Calculated properties

r2SCAN+rVV10 with HSE06 band edges predicts that Cu₂CdSnTe₄(101)/trigonal Si₃N₄(10-10) has a valence band lineup (film measured from the substrate) of 2.49 eV and a conduction band lineup (film measured from the substrate) of -3.14 eV. r2SCAN with HSE06's opening predicts that an a-SiO₂/largely crystalline HfO₂ stack with a dipole layer of 75% La/25% Al oxide (remark: a learned potential made the glass) has a calculated bandgap (slab calculation) of 4.961 eV. r2SCAN+rVV10 predicts that Sr₃P₂O₈(0001) covered by SrAl₄O₇(100) has an ideal work of separation of 1.10 J m⁻², a closest atomic contact across the interface of 2.37 angstrom and an interfacial dipole of 1.02 eV. r2SCAN with HSE06 band edges gives the Mg₃La–SiGe(110) interface (remark: this method failed its lab check) an n-type Schottky barrier of 0.72 eV and a p-type Schottky barrier of 0.31 eV. dielectric-dependent PBE0 predicts that amorphous Lu0.6Ga0.4O1.5 on 4H-SiC (remark: a learned potential made the glass) has a calculated band-gap energy of the gate insulator of 5.348 eV. r2SCAN+rVV10 with HSE06 band edges gives the Mo(110)/SrBi₂Ta₂O₉(100) interface (remark: this method failed a lab check: a barrier's change between two metals on one substrate) an n-type Schottky barrier of 0.99 eV and a p-type Schottky barrier of 2.74 eV. r2SCAN+rVV10 with HSE06 band edges predicts that Pna21 LiB3O5(100) on P63mc AlN(11-20) has a valence band lineup (film measured from the substrate) of -2.27 eV and a conduction band lineup (film measured from the substrate) of 0.51 eV. r2SCAN+rVV10 predicts that Sb(0001) on HfO2(001) (tetragonal zirconia structure) has an interfacial distance of 2.67 angstrom.